Calculated properties

Within DFT-r2SCAN, substitutional Te on the Br site (Te_Br) in Li3Cl2Br in No. 12 (1 of 5 replaced) is found to have a unit cell dimension a of 6.454 Å, a b-axis lattice constant of 11.30 Å, a length of lattice vector c of 3.647 Å, a doped-site bond distance d_avg, averaged over the 6 nearest neighbours of 2.820 Å and a relative change in volume per atom of 3.163 %.
Within PBE+D3(BJ), BiSbTe3 in No. 11 is found to have a unit cell dimension a of 7.501 Å, a b-axis lattice constant of 4.327 Å, a length of lattice vector c of 10.36 Å, a density of 7.259 g/cm3, a mean NN distance of 3.034 Å and a β (conventional cell) of 103.9 degrees.
O substituting for N (site 3 of 4) in Sc5AlN6 in P2/m (1 in 12) was studied in DFT-r2SCAN, where its unit cell dimension a equals 5.460 Å, its b-axis lattice constant equals 3.124 Å, its length of lattice vector c equals 7.692 Å, its doped-site bond distance d_avg, averaged over the 6 nearest neighbours equals 2.264 Å and its relative change in volume per atom equals -0.286 %.
Co2FeSi in Fm-3m was studied in DFT-PBE, where its unit cell dimension a equals 5.619 Å, its density equals 7.556 g/cm3, its mean NN distance equals 2.433 Å and its closest atom–atom distance equals 2.433 Å. When it is measured, a = 5.64 Å (Heusler).
Ta2WMoSi8 in No. 35 was studied in DFT-PBE, where its unit cell dimension a equals 4.616 Å, its b-axis lattice constant equals 8.034 Å, its length of lattice vector c equals 9.209 Å, its density equals 8.425 g/cm3, its mean NN distance equals 2.647 Å and its closest atom–atom distance equals 2.628 Å.
Within DFT-PBE, substitutional Al on the Si site (Al_Si) (site 5 of 5) in Ti4GeSi7 in No. 5 (with 14.3% aluminum) is found to have a unit cell dimension a of 8.674 Å, a b-axis lattice constant of 8.362 Å, a length of lattice vector c of 4.869 Å, a doped-site bond distance d_avg, averaged over the 14 nearest neighbours of 2.878 Å and a relative change in volume per atom of 2.104 %.
Ga substituting for Ge in GeSi4C5 in I-4 (1 in 4) was studied in DFT-PBEsol, where its unit cell dimension a equals 6.980 Å, its length of lattice vector c equals 4.413 Å and its relative change in volume per atom equals 0.353 %.
Ta substituting for Ti in TiSn2S6 in P-3m1 (1 in 4) was studied in PBE+D3(BJ), where its unit cell dimension a equals 3.574 Å, its length of lattice vector c equals 17.24 Å, its doped-site bond distance d_avg, averaged over the 6 nearest neighbours equals 2.481 Å and its relative change in volume per atom equals -0.072 %.
Within DFT-PBEsol, substitutional Al on the Si site (Al_Si) (site 2 of 2) in HfZrSi2O8 in No. 119 (1 of 6 replaced) is found to have a unit cell dimension a of 6.597 Å, a length of lattice vector c of 6.028 Å, a doped-site bond distance d_avg, averaged over the 4 nearest neighbours of 1.732 Å and a relative change in volume per atom of 1.149 %.
Substitutional P on the C site (P_C) in NbMo2CN2 in No. 187 (1 of 4 replaced) was studied in DFT-PBEsol, where its unit cell dimension a equals 2.927 Å, its length of lattice vector c equals 8.550 Å, its doped-site bond distance d_avg, averaged over the 6 nearest neighbours equals 2.297 Å and its relative change in volume per atom equals 3.477 %.
iridium dioxide in No. 136 was studied in DFT-PBE, where its unit cell dimension a equals 4.540 Å and its length of lattice vector c equals 3.190 Å. In the lab, it shows a = 4.49, c = 3.14 Å (rutile).
Within r²SCAN+D3(BJ), Sb substituting for Mo (next to 6 S) in MoSSe in P-6m2 (1 in 8) is found to have a unit cell dimension a of 3.320 Å, a length of lattice vector c of 12.50 Å, a doped-site bond distance d_avg, averaged over the 6 nearest neighbours of 2.548 Å and a relative change in volume per atom of 3.950 %.
SnNbVS6 in Cm was studied in PBE+D3(BJ), where its unit cell dimension a equals 12.76 Å, its b-axis lattice constant equals 3.406 Å, its length of lattice vector c equals 8.215 Å, its density equals 4.362 g/cm3, its mean NN distance equals 2.423 Å and its β (conventional cell) equals 104.0 degrees.
Ge3Si13 in No. 8 was studied in DFT-PBE, where its unit cell dimension a equals 12.95 Å, its b-axis lattice constant equals 3.909 Å and its length of lattice vector c equals 13.53 Å.
Within DFT-PBEsol, substitutional Sb on the Ge site (Sb_Ge) in GeSi3 in No. 38 (+0.75% biaxial strain in the (11-20) plane, 1/8 doping) is found to have a unit cell dimension a of 12.88 Å, a b-axis lattice constant of 3.882 Å, a length of lattice vector c of 6.756 Å, a doped-site bond distance d_avg, averaged over the 4 nearest neighbours of 2.569 Å and a relative change in volume per atom of 0.577 %.
Nb2SiN in No. 123 was studied in DFT-r2SCAN, where its unit cell dimension a equals 3.379 Å, its length of lattice vector c equals 4.867 Å, its density equals 6.812 g/cm3, its mean NN distance equals 2.389 Å and its mean interatomic distance between silicon and its 6 nearest neighbouring atoms equals 2.404 Å.